First-principles data

trigonal InAl2N3 in P3m1, #156, +3% [11-20] uniaxial strain
functional: PBE0
remark: doubtful: it includes the strain energy of another functional's geometry
energy relative to the unstrained cell: 12.54 meV/atom

perovskite-type RbNbO3 in Amm2, #38, -2.4% [001] uniaxial strain
functional: PET-OMat-S (machine-learned potential)
energy relative to the unstrained cell: 2.007 meV/atom
uniaxial stress, positive in tension: -2.006 GPa

hexagonal CdTe in P6_3mc, #186, +1.5% [1-100] uniaxial strain
functional: Stillinger-Weber (force field)
energy relative to the unstrained cell: 0.966 meV/atom
uniaxial stress, positive in tension: 0.600 GPa

ilmenite CdSnO3 in R-3, +1.5% uniaxial strain along [0001]
functional: PET-OMat-S (machine-learned potential)
energy relative to the unstrained cell: 1.176 meV/atom
uniaxial stress, positive in tension: 1.852 GPa

Li3N in P6/mmm, -1% uniaxial strain along [0001]
functional: PBEsol
energy relative to the unstrained cell: 0.681 meV/atom
uniaxial stress, positive in tension: -1.538 GPa

orthorhombic Ag5CuSn2 in Pmm2, #25, -1.5% [100] uniaxial strain
functional: MACE-MPA-0 (machine-learned potential)
energy relative to the unstrained cell: 0.710 meV/atom
uniaxial stress, positive in tension: -0.833 GPa

orthorhombic GeS, (100) biaxial strain, ε∥ = +3%, ε⊥ = 0
functional: rev-vdW-DF2
energy relative to the unstrained cell: 10.68 meV/atom
mean in-plane stress, positive in tension: 2.659 GPa

Li8GeO6 in R-3, +1.6% biaxial strain in the (0001) plane
functional: PBEsol
energy relative to the unstrained cell: 2.437 meV/atom
mean in-plane stress, positive in tension: 3.486 GPa

monoclinic Co2GeSi in P2_1, #4, +5.4% shear deformation between [010] and [100]
functional: MACE-MPA-0 (machine-learned potential)
energy relative to the unstrained cell: 11.93 meV/atom
shear stress: 6.098 GPa

orthorhombic GeSiO4 in C222_1, #20, +1% isotropic strain within the (010) plane
functional: LDA
energy relative to the unstrained cell: 0.395 meV/atom
mean in-plane stress, positive in tension: 0.472 GPa

zinc blende CdS, (110) biaxial strain, ε∥ = -1.5%, ε⊥ = 0
functional: PET-OMAD-S (machine-learned potential)
energy relative to the unstrained cell: 4.720 meV/atom
mean in-plane stress, positive in tension: -2.108 GPa

Ta2NbN3 in Cm, -0.8% biaxial strain in the (001) plane
functional: MACE-MPA-0 (machine-learned potential)
energy relative to the unstrained cell: 2.626 meV/atom
mean in-plane stress, positive in tension: -4.878 GPa

orthorhombic ScTaO2 in Pnnm, #58, +0.5% isotropic strain within the (100) plane
functional: MACE-MPA-0 (machine-learned potential)
remark: doubtful: it relaxed to a cell whose proportions differ from the given one's by over 8%
energy relative to the unstrained cell: 0.654 meV/atom
mean in-plane stress, positive in tension: 1.792 GPa

monoclinic PbCdS2 in Cm, #8, uniaxial [001] strain of -2.25%, laterally clamped
functional: PET-OMat-S (machine-learned potential)
energy relative to the unstrained cell: 3.427 meV/atom
uniaxial stress, positive in tension: -2.096 GPa

CsPbCl2Br perovskite in P4/mmm, #123, -2.4% isotropic strain within the (100) plane
functional: PBE
energy relative to the unstrained cell: 8.077 meV/atom
mean in-plane stress, positive in tension: -1.433 GPa

tetragonal SrMn2BiO6 in I4mm, #107, -1.2% [100] uniaxial strain
functional: MACE-MPA-0 (machine-learned potential)
energy relative to the unstrained cell: 1.040 meV/atom
uniaxial stress, positive in tension: -2.301 GPa